Simulation summary

Calculations on LuFeNO (space group P4/mmm) (spins 90° spiral) with HSE06 yield a net magnetization of 0.00 μB/atom.
Measurements on unstrained V2O3 (phase not stated) find a band gap of 0.6 eV (approximate, insulating phase below about 150 K). Calculations on corundum-type V2O3 (space group R-3c) (+1% biaxial strain in the (11-20) plane) with r2SCAN yield a theoretical bandgap energy of 0.00 eV.
Calculations on Ge1 Pt1 Te1 (space group Pca21) with r2SCAN yield a Debye temperature derived from elastic moduli of 314.4 K.
With r2SCAN, we obtain for monoclinic barium bismuthate (space group C2/m) (+1.8% shear deformation between [010] and [100]) a mean nearest-neighbour distance of 2.262 Å, a shortest Ba nearest-neighbour distance of 2.698 Å and a distance from Ba to its farthest first-shell neighbor of 2.899 Å.
With r2SCAN, we obtain for In3Al2B3P8 (space group P222) (+1% biaxial strain in the (010) plane) a lattice parameter a of 5.270 Å, a lattice constant b of 5.211 Å, a c-axis lattice parameter of 10.91 Å, a crystallographic density D_x of 3.760 g/cc, a mean nearest-neighbour distance of 2.185 Å and a shortest P nearest-neighbour distance of 2.017 Å.
Calculations on Cd3 Hg3 Se5 Te1 (space group C2/m) (with the lattice vectors of Zn3Hg3Se5Te) with BLYP yield a DOS within ~0.4 eV of E_F of 0.324 states/eV per atom.
Calculations on Ba4 Hf3 O10 (space group I4/mmm) with MACE-MPA-0 (machine-learned potential) yield a K_0 of 135 GPa.
Calculations on Al3 As4 In3 P2 (space group Cm) (at 1 GPa) with GW (G0W0@r²SCAN) yield a theoretical minimum direct band gap of 1.821 eV.